Calculated properties

Formula, Space group, Case, Theory, Remark, Result
La₃Pt₂Si₄ (lanthanum platinum silicide), C2/m, -, AM05, -, mean density of states in a window of roughly ±0.4 eV centred on E_F 0.612 states/eV per atom
BaPd2PSb, Fmmm, "As substituting for P, 1 in 6", DFT-r2SCAN, -, mean density of states in a window of roughly ±0.4 eV centred on E_F 0.397 states/eV per atom
intermetallic NbRuCu₄, F-43m, -, DFT-HSE06, -, mean density of states in a window of roughly ±0.4 eV centred on E_F 0.451 states/eV per atom; G_Hill 46.75 GPa; E_Hill 130.0 GPa; elastic constant C11 328.1 GPa; elastic constant C12 132.0 GPa; elastic constant C44 27.04 GPa
Hf₃Zr₅N₈ (hafnium zirconium nitride), P-1, -, N12, -, mean density of states in a window of roughly ±0.4 eV centred on E_F 0.317 states/eV per atom
intermetallic Ta₂Co, I4/mcm, "As_Co center, sublattice concentration 1/8", DFT-HSE06, -, mean density of states in a window of roughly ±0.4 eV centred on E_F 0.606 states/eV per atom
Mo₄AlGeC₂, P-6m2, "Ga_Ge center, sublattice concentration 1/4", DFT-PBEsol, -, mean density of states in a window of roughly ±0.4 eV centred on E_F 0.580 states/eV per atom
intermetallic IrSn, P-3m1, "Al_Sn center, sublattice concentration 1/18", DFT-r2SCAN, -, mean density of states in a window of roughly ±0.4 eV centred on E_F 0.388 states/eV per atom
intermetallic Co₂AuAgSn₄, C2/m, -, AM05, -, mean density of states in a window of roughly ±0.4 eV centred on E_F 0.639 states/eV per atom
intermetallic Ag₇Al, Fm-3m, -, r²SCAN+SOC, doubtful, mean density of states in a window of roughly ±0.4 eV centred on E_F 0.233 states/eV per atom
spinel Mg₂VO₄, -, "Na_Mg center, sublattice concentration 1/8", DFT-r2SCAN, -, mean density of states in a window of roughly ±0.4 eV centred on E_F 0.307 states/eV per atom; spin polarization near E_F 99.94 %; total magnetization of the cell 3 μ_B; maximum local spin moment 0.914 μ_B
Hf₄Ti₂Al₃C₃ (hafnium titanium aluminum carbide), C2/c, "neutral V_Al center (site 2 of 2), 24-atom host supercell", AM05, -, mean density of states in a window of roughly ±0.4 eV centred on E_F 0.486 states/eV per atom
Mg2ScZrAu2Ag2, P-4m2, "Na substituting for Zr, 1 in 4", DFT-r2SCAN, -, mean density of states in a window of roughly ±0.4 eV centred on E_F 0.508 states/eV per atom
Ir3Si, I4/mcm, -, HSE03, -, mean density of states in a window of roughly ±0.4 eV centred on E_F 0.421 states/eV per atom
Heusler FeCo₂Ge, Fm-3m, "Rh_Co center, sublattice concentration 1/16", DFT-PBEsol, -, mean density of states in a window of roughly ±0.4 eV centred on E_F 1.116 states/eV per atom; spin polarization near E_F -66.15 %; total magnetization of the cell 42.97 μ_B; maximum local spin moment 2.754 μ_B
AlB2-type CrB₂, -, "Zr_Cr center, sublattice concentration 1/8", DFT-r2SCAN, -, mean density of states in a window of roughly ±0.4 eV centred on E_F 0.327 states/eV per atom; spin polarization near E_F 57.49 %; total magnetization of the cell 14.22 μ_B; maximum local spin moment 2.172 μ_B
ScSi2, C2/c, "W substituting for Sc, 1 in 16", DFT-HSE06, -, mean density of states in a window of roughly ±0.4 eV centred on E_F 0.287 states/eV per atom
MgAl₁₁N₈As₄, P3m1, pair in the far arrangement, PBEsol+D3(BJ), -, mean density of states in a window of roughly ±0.4 eV centred on E_F 0.083 states/eV per atom
La₂Ir₄GaSi₃ (lanthanum iridium gallium silicide), C222, -, DFT-r2SCAN, -, mean density of states in a window of roughly ±0.4 eV centred on E_F 0.521 states/eV per atom
Ti₆Ga₂P (titanium gallium phosphide), P-62m, "In_Ga center, sublattice concentration 1/6", DFT-r2SCAN, -, mean density of states in a window of roughly ±0.4 eV centred on E_F 0.876 states/eV per atom
Ti₄SnSiN₂, P-6m2, "P_N center, sublattice concentration 1/8", vdW-DF3-opt1, -, mean density of states in a window of roughly ±0.4 eV centred on E_F 0.618 states/eV per atom
SnGe₄Si, P1, -, DFT (LDA), -, mean density of states in a window of roughly ±0.4 eV centred on E_F 0.064 states/eV per atom
intermetallic NiCu₄Al₂, R3m, -, r²SCAN+rVV10, -, mean density of states in a window of roughly ±0.4 eV centred on E_F 0.397 states/eV per atom
intermetallic TiAuAl₂, P4/mmm, "Zr_Ti center, dopant: Zr, 25%", MS1, -, mean density of states in a window of roughly ±0.4 eV centred on E_F 0.441 states/eV per atom
Ca2LaSe3, P-3m1, "S substituting for Se (next to 3 Ca and 3 La), 1 in 12", AM05, -, mean density of states in a window of roughly ±0.4 eV centred on E_F 0.292 states/eV per atom